First-principles data

At the r2SCAN meta-GGA level, BePb3Te3S [R3m] (on the lattice of BeHg3Te3S) shows a density of states within about 0.2 eV of the Fermi level of 0.267 states/eV per atom.
According to r²SCAN+rVV10, Mo2AlN [P6_3/mmc] (-1% biaxial strain parallel to (11-20)) has a density of states within about 0.2 eV of the Fermi level of 0.631 states/eV per atom.
At the DFT (PBEsol) level, Ag2InSbSe4 [I-4m2] ((001) biaxial strain, ε_∥ = +1%, ε_⊥ = 0) shows a density of states within about 0.2 eV of the Fermi level of 0.276 states/eV per atom, an energy relative to the unstrained cell of 2.432 meV/atom and a mean in-plane stress, positive in tension of 1.745 GPa.
At the DFT (PBEsol) level, Mg2LaAs2 [P-3m1] ((0001) biaxial strain, ε_∥ = +4.5%, ε_⊥ = 0) shows a density of states within about 0.2 eV of the Fermi level of 0.466 states/eV per atom, an energy relative to the unstrained cell of 40.13 meV/atom and a mean in-plane stress, positive in tension of 5.463 GPa.
According to r2SCAN meta-GGA, NiAs-type PtSn (+2.25% biaxial strain parallel to (11-20)) has a density of states within about 0.2 eV of the Fermi level of 0.374 states/eV per atom, a mean Fermi velocity of 9.561 10⁵ m/s, an energy relative to the unstrained cell of 12.40 meV/atom and a mean in-plane stress, positive in tension of 4.255 GPa.
According to r2SCAN meta-GGA, BaAlTe2F [P4/mmm] (on the lattice of BaScTe2F) has a density of states within about 0.2 eV of the Fermi level of 0.264 states/eV per atom, a shear modulus (Hill average) of 25.37 GPa, a Young's modulus (Hill average) of 61.23 GPa, an elastic constant C11 of 64.24 GPa, an elastic constant C12 of 21.90 GPa and an elastic constant C13 of 20.57 GPa.
At the v2-sregTM level, Cr3B4 [Immm] (uniaxially strained by -1.6% along [001]) shows a density of states within about 0.2 eV of the Fermi level of 0.655 states/eV per atom.
According to HSE06 hybrid DFT, Ti2Cu3 [I4/mmm] (-1% biaxial strain parallel to (001)) has a density of states within about 0.2 eV of the Fermi level of 0.379 states/eV per atom and a spin polarisation near the Fermi level of -21.93 %.
According to PBEsol+SOC, Na2NiCuAs2 [P-6m2] has a density of states within about 0.2 eV of the Fermi level of 0.593 states/eV per atom.
According to vdW-DF3-opt2, Mg4RhAu [Cmmm] has a density of states within about 0.2 eV of the Fermi level of 0.404 states/eV per atom.
At the HSE06 hybrid DFT level, A15 V3Pt (+2% biaxial strain parallel to (001)) shows a density of states within about 0.2 eV of the Fermi level of 0.833 states/eV per atom.
At the DFT (PBEsol) level, MgFePd6 [P4/mmm] ((001) biaxial strain, ε_∥ = +2%, ε_⊥ = 0) shows a density of states within about 0.2 eV of the Fermi level of 0.926 states/eV per atom, a spin polarisation near the Fermi level of -10.23 %, a largest spin moment on one atom of 3.225 μB, a magnetocrystalline anisotropy (positive for an easy axis) of -0.011 meV/atom, a magnetocrystalline anisotropy per volume (positive for an easy axis) of -0.118 MJ/m³ and an orbital moment of the most magnetic element of 0.061 μB.
According to rev-vdW-DF2, FePtSe [P-3m1] (keeping the FeNiSe lattice) has a density of states within about 0.2 eV of the Fermi level of 0.871 states/eV per atom, a spin polarisation near the Fermi level of -1.51 % and a largest spin moment on one atom of 1.412 μB.
At the r2SCAN meta-GGA level, TaNi3 [Pmmn] (-2% uniaxial strain along [100]) shows a density of states within about 0.2 eV of the Fermi level of 0.589 states/eV per atom, an energy relative to the unstrained cell of 4.926 meV/atom and a uniaxial stress, positive in tension of -6.413 GPa.
According to DFT (PBEsol), C40 titanium disilicide (-1% biaxial strain parallel to (10-10)) has a density of states within about 0.2 eV of the Fermi level of 0.394 states/eV per atom, an energy relative to the unstrained cell of 3.848 meV/atom and a mean in-plane stress, positive in tension of -4.265 GPa.
At the DFT (PBEsol) level, TiVIr6 [P-6m2] shows a density of states within about 0.2 eV of the Fermi level of 0.608 states/eV per atom, a shear modulus (Hill average) of 194.5 GPa, a Young's modulus (Hill average) of 489.5 GPa, an elastic constant C11 of 624.3 GPa, an elastic constant C12 of 194.8 GPa and an elastic constant C13 of 185.4 GPa.
According to DFT-LDA, SrPtCuZn [R3m] has a density of states within about 0.2 eV of the Fermi level of 0.372 states/eV per atom and a mean Fermi velocity of 6.211 10⁵ m/s.
According to DFT (PBEsol), TiAg4Cu5 [P3m1] (keeping the CoAg4Cu5 lattice) (remark: doubtful) has a density of states within about 0.2 eV of the Fermi level of 0.401 states/eV per atom.
According to MS2, Rh3NiAl4 [P4/mmm] has a density of states within about 0.2 eV of the Fermi level of 0.333 states/eV per atom.
According to DFT-LDA, Ir5Pd [P4/mmm] has a density of states within about 0.2 eV of the Fermi level of 1.038 states/eV per atom.
At the DFT (PBEsol) level, Ca5Ga4Sn [P4/mmm] shows a density of states within about 0.2 eV of the Fermi level of 0.423 states/eV per atom.
According to r2SCAN meta-GGA, Ba3S [Cmme] has a density of states within about 0.2 eV of the Fermi level of 0.702 states/eV per atom.
At the DFT (PBEsol) level, Nb7Pt [I4/mmm] shows a density of states within about 0.2 eV of the Fermi level of 0.793 states/eV per atom.
At the DFT-LDA level, Y2ZrIr3 [P4/mmm] (-2% biaxial strain parallel to (001)) (remark: doubtful) shows a density of states within about 0.2 eV of the Fermi level of 0.404 states/eV per atom.
According to DFT (PBEsol), Ti6InSn [Pm-3] has a density of states within about 0.2 eV of the Fermi level of 1.511 states/eV per atom.
At the r2SCAN meta-GGA level, V2MoO6 [P-31m] (+3.6% biaxial strain in the (0001) plane, other dimensions held) shows a density of states within about 0.2 eV of the Fermi level of 0.318 states/eV per atom, a spin polarisation near the Fermi level of 100 %, a largest spin moment on one atom of 1.513 μB, an energy relative to the unstrained cell of 43.55 meV/atom and a mean in-plane stress, positive in tension of 18.35 GPa.
At the SOGGA level, ScCr2Ge2 [I4/mmm] shows a density of states within about 0.2 eV of the Fermi level of 0.502 states/eV per atom and a largest spin moment on one atom of 1.940 μB.
At the vdW-DF3-opt1 level, Hf2PtGe [P2_1/m] shows a density of states within about 0.2 eV of the Fermi level of 0.648 states/eV per atom.
According to vdW-DF-cx, Co3Ga [Fm-3m] has a density of states within about 0.2 eV of the Fermi level of 1.291 states/eV per atom, a mean Fermi velocity of 2.099 10⁵ m/s, a spin polarisation near the Fermi level of -65.65 % and a largest spin moment on one atom of 1.624 μB.
At the r2SCAN meta-GGA level, MgSc2Ir [P4/mmm] (+1% biaxial strain parallel to (110)) shows a density of states within about 0.2 eV of the Fermi level of 0.527 states/eV per atom, a mean Fermi velocity of 4.443 10⁵ m/s, an energy relative to the unstrained cell of 1.148 meV/atom and a mean in-plane stress, positive in tension of 1.013 GPa.
According to HSE06 hybrid DFT, MoRu4Cu [I422] (keeping the MoCo4Cu lattice) has a density of states within about 0.2 eV of the Fermi level of 0.735 states/eV per atom.
At the TM level, Ti2Bi [I4/mmm] (under an applied pressure of 4 GPa) shows a density of states within about 0.2 eV of the Fermi level of 1.171 states/eV per atom.